Calculated properties

Formula & Space group & Method & Result \\
\hline
Sc$_2$ZrRu$_2$Ag$_2$ & #139 & r2SCAN & shear modulus μ 61 GPa; E-modulus 159 GPa \\
ZrAl & P4/mmm & r2SCAN & average formation energy E$_f$ for a vacancy set 1.82 eV \\